DFT results

[ωB97X-D3(BJ)] the transition state of the gas-phase ligand exchange Ir(hfac)(CO)2 + SiH2Cl2 → IrCl(CO)2 + SiH2ClOC(CF3)(CHC(CF3)(O)), singlet path; hfac: hexafluoroacetylacetonate: d(Ir–O) of the breaking bond = 2.13 Å, Mayer bond order of the breaking Ir–O bond = 0.30, d(Si–Cl) of the breaking bond = 2.37 Å, Mayer bond order of the breaking Si–Cl bond = 0.64, bond-forming Ir···Cl distance = 2.37 Å, forming-bond Ir-Cl Mayer BO = 0.52
[DFT (r2SCAN)] TiN (space group Fm-3m, No. 225), vacancy-mediated Ca diffusion, on Ti's site, paired with a vacancy of Ti: Bader charge on Ca at the saddle point = 1.33 e, local magnetic moment on Ca in the transition state = 0 μB, relaxation volume at the saddle point = 11.0 Å3, minimum Ca-N distance at the transition state = 2.21 Å
[optB88-vdW on rev-vdW-DF2 geometries] clean Ta(110), ordered monolayer of the sulfonic acid C12H26O3S (R-SO3H → RSO3* + ½ H2, R = dodecyl), 3.72 molecules per nm², 2 per cell (remark: not checked against measurements; noisy by about 0.05 eV): WF of the uncoated surface = 4.99 eV
[r²SCAN+rVV10] amorphous SiO2 with 4.1 F per nm², etch step (*O)2SiF2 + H(g) → (*O)SiHF2 + *O• (H• breaking the Si-O back bond, from the Si side), at a site with one Si that starts bonded to F at 1.56, F at 1.58, O at 1.60 and O at 1.61 Å, whose 1.60 Å bond breaks, 1.45 nm² cell (remark: not checked against measurements; one patch of a glass that a learned potential made; one site of one small amorphous model; the surface is metastable, as it has a lower form): E_ads = E(surface + reactant) − E(surface) − E(reactant) = -0.11 eV
[optB88-vdW//rev-vdW-DF2] Ru(EtCp)2 adsorbed on Ru(10-15) precovered with 5.9 O per nm², 1.69 nm² cell (remark: the same calculation in rev-vdW-DF2 missed its lab check on clean surfaces; the layer rearranges into a higher form than its reference, and a lower one may exist; an adsorbate's ring lies on the surface, and has nearly left its metal; an adsorbed state may be short-lived; the search may have missed a lower arrangement of the layer): adsorption energy E_ads (negative = bound) = -2.27 eV, weakening of adsorption relative to the clean surface (positive if weaker) = 0.59 eV
[r²SCAN ΔSCF on r²SCAN+rVV10 geometries] bare (0001)-oriented β-Si3N4 surface, C atom (bonded to O and Mo; C-O 1.15 Å, C-Mo 1.98 Å; one of 3 alike) of intact adsorbed Mo(CO)6, coverage 0.67 per nm² (remark: its lab check passed, but had no case like this; the surface is metastable, as it has a lower form; at best metastable, as a reacted form is lower): C 1s core-level binding energy (CLBE, from the surface's pre-adsorption vacuum level, aligned to one measured peak) = 292.42 eV
[hybrid DFT (HSE06)] zinc-blende ZnSe (space group F-43m, No. 216), Rh at the Zn position: highest stable charge state = 1 e, lower end of the stable charge-state range = -1 e
[rev-vdW-DF2] CH3OH(a) → CH2OH(a) + H(a) on the Mo(110) surface with a preadsorbed oxygen density of 8.0 atoms/nm², 1.12 nm² cell (remark: not checked against measurements): ΔrE for separately adsorbed species = 0.03 eV
[r²SCAN with half a core hole] amorphous indium-zinc oxide (1:2 In:Zn), O atom (neighbours Zn at 1.91 Å (which has 3 O), Zn at 1.95 Å (4 O), Zn at 2.00 Å (4 O), Zn at 2.07 Å (5 O); 2.73 Å from the defect) at an O vacancy (charge 0; the missing O was bonded to 1 In and 3 Zn; nearest metals In at 1.9 Å, Zn at 2.0 Å, Zn at 2.5 Å, Zn at 2.6 Å and Zn at 3.3 Å) (remark: such values missed their lab check; a learned potential made the glass; the structure isn't a minimum in HSE06; includes a lasting rearrangement of the glass): shift in the O K-edge absorption threshold with respect to the same atom without the defect = -0.06 eV, defect-induced shift of the same atom's O K-edge absorption centroid = -0.01 eV
[hybrid DFT (HSE06)] zinc-blende SiGe (space group F-43m), P on Ge's site next to a vacancy of Ge, an ordered alloy, net spin 1 μB at charge 0 and 0 μB at charge -1 (remark: the same atoms are lower as another defect; it has rearranged away from the named sites; the carrier changes its orbital on the way; one vibration describes it poorly; such barriers missed their lab check, and real ones can be far lower): nonradiative hole capture barrier in the Marcus approximation, charge state -1 before capture = 0.07 eV
[PBEsol on HSE06 geometries] BN (space group F-43m), Mg on B's site next to Mg on B's site, charge -1, spin 1/2, about C2v symmetry, nucleus: N with 2 B at 1.46 Å and 2 Mg at 1.86 Å, with the most spin (remark: the sign means little, as η is near 1): e²Qq/h (¹⁴N) = -2.58 MHz
[RPBE//r²SCAN+rVV10] clean GaN(10-10), reaction Si2H6(g) → SiH3* + SiH3* (dissociative adsorption; SiH3 goes to the Ga atom and SiH3 to the N atom) at two bonded surface atoms (bare Ga and bare N), 1.32 nm² cell (remark: not checked against measurements): energy of reaction, from isolated reactants to product = -1.67 eV